## half-Heusler MgNiSb
RPBE results
remark: not checked against measurements
electron-phonon coupling strength λ: 0.282
electron–phonon transport coupling parameter: 0.271
ω_log: 15.9 meV

## Al2NiSc (Cmcm)
PBEsol results
remark: not checked against measurements
electron-phonon coupling strength λ: 0.250
λtr along the a axis: 0.255
λtr (∥ b): 0.318
transport electron-phonon coupling strength λtr for current along c: 0.229
ω_log: 22.3 meV

## cubic LiRuGa2 (Fm-3m, No. 225)
r²SCAN + SOC results
remark: not checked against measurements
electron-phonon coupling strength λ: 0.845
electron–phonon transport coupling parameter: 0.912
ω_log: 9.40 meV

## orthorhombic NbPd2 (Immm, No. 71)
r²SCAN + SOC results
remark: not checked against measurements
electron-phonon coupling strength λ: 0.403
λtr along the a axis: 0.520
λtr (∥ b): 0.366
transport electron-phonon coupling strength λtr for current along c: 0.383
ω_log: 16.2 meV

## L12 Mg3In (Pm-3m, No. 221)
RPBE results
remark: not checked against measurements
electron-phonon coupling strength λ: 0.403
electron–phonon transport coupling parameter: 0.347
ω_log: 12.6 meV

## cubic Li2PtGa (F-43m, No. 216)
r2SCAN results
remark: not checked against measurements
electron-phonon coupling strength λ: 0.433
electron–phonon transport coupling parameter: 0.442
ω_log: 13.1 meV

## damiaoite (PtIn2)
r2SCAN results
remark: not checked against measurements
electron-phonon coupling strength λ: 0.336
electron–phonon transport coupling parameter: 0.309
ω_log: 10.3 meV

## hexagonal WC
RPBE results
remark: not checked against measurements
electron-phonon coupling strength λ: 0.155
λtr along the a axis: 0.164
transport electron-phonon coupling strength λtr for current along c: 0.156
ω_log: 41.0 meV

## body-centered cubic Mg
r2SCAN results
remark: not checked against measurements; the phonons aren't converged; the lattice has imaginary phonons at 295 K in one or more functionals
electron-phonon coupling strength λ: 0.379
electron–phonon transport coupling parameter: 0.393
ω_log: 10.2 meV
lab value: Mg (P63/mmc): electron–phonon coupling constant = 0.35

## CsCl-type OsSi
r²SCAN + SOC results
remark: not checked against measurements
electron-phonon coupling strength λ: 0.151
electron–phonon transport coupling parameter: 0.145
ω_log: 16.7 meV

## orthorhombic NiSi (Pmmn, No. 59), a < b setting
r2SCAN results
remark: not checked against measurements
electron-phonon coupling strength λ: 0.204
λtr along the a axis: 0.298
λtr (∥ b): 0.255
transport electron-phonon coupling strength λtr for current along c: 0.202
ω_log: 22.0 meV

## α-Rh2As
PBEsol results
remark: not checked against measurements
electron-phonon coupling strength λ: 0.158
electron–phonon transport coupling parameter: 0.156
ω_log: 17.1 meV

## cubic LiPtGa2 (Fm-3m, No. 225)
RPBE results
remark: not checked against measurements
electron-phonon coupling strength λ: 0.479
electron–phonon transport coupling parameter: 0.468
ω_log: 10.5 meV

## C40 TaSi2 (P6222)
r2SCAN results
remark: not checked against measurements
electron-phonon coupling strength λ: 0.391
λtr along the a axis: 0.395
transport electron-phonon coupling strength λtr for current along c: 0.343
ω_log: 23.1 meV

## D022 Al3V, tetragonal D0_22-ordered, space group I4/mmm (No. 139)
PBEsol results
remark: not checked against measurements
electron-phonon coupling strength λ: 0.0874
λtr along the a axis: 0.0871
transport electron-phonon coupling strength λtr for current along c: 0.103
ω_log: 33.7 meV

## L21 Cu2ZrAl
RPBE results
remark: not checked against measurements
electron-phonon coupling strength λ: 0.363
electron–phonon transport coupling parameter: 0.419
ω_log: 12.1 meV

## rhombohedral Y2Rh3Ge (R-3m, No. 166)
r2SCAN results
remark: not checked against measurements
electron-phonon coupling strength λ: 0.461
λtr along the a axis: 0.438
transport electron-phonon coupling strength λtr for current along c: 0.476
ω_log: 13.4 meV

## rhombohedral Al5Mo (R-3c, No. 167)
RPBE results
remark: not checked against measurements
electron-phonon coupling strength λ: 0.314
λtr along the a axis: 0.312
transport electron-phonon coupling strength λtr for current along c: 0.352
ω_log: 25.7 meV

## TiSi2-type TiGe2, a < b < c
r2SCAN results
remark: not checked against measurements
electron-phonon coupling strength λ: 0.302
λtr along the a axis: 0.306
λtr (∥ b): 0.348
transport electron-phonon coupling strength λtr for current along c: 0.293
ω_log: 20.4 meV

## hexagonal SrAu5 (P6/mmm, No. 191)
r²SCAN + SOC results
remark: not checked against measurements
electron-phonon coupling strength λ: 0.499
λtr along the a axis: 0.521
transport electron-phonon coupling strength λtr for current along c: 0.485
ω_log: 6.27 meV

## orthorhombic Ca2MgPd2 (Immm, No. 71)
PBEsol results
remark: not checked against measurements
electron-phonon coupling strength λ: 0.153
λtr along the a axis: 0.146
λtr (∥ b): 0.157
transport electron-phonon coupling strength λtr for current along c: 0.144
ω_log: 14.0 meV

## cubic MgAg2Cd (Fm-3m, No. 225)
r²SCAN + SOC results
remark: not checked against measurements
electron-phonon coupling strength λ: 0.290
electron–phonon transport coupling parameter: 0.297
ω_log: 9.41 meV

## bcc V
r2SCAN results
remark: not checked against measurements; the phonons aren't converged
electron-phonon coupling strength λ: 1.88
electron–phonon transport coupling parameter: 1.78
ω_log: 14.5 meV
lab value: electron–phonon coupling constant = 0.6 (bcc)

## CaZn2Al2 (I4/mmm)
r2SCAN results
remark: not checked against measurements
electron-phonon coupling strength λ: 0.323
λtr along the a axis: 0.304
transport electron-phonon coupling strength λtr for current along c: 0.340
ω_log: 19.2 meV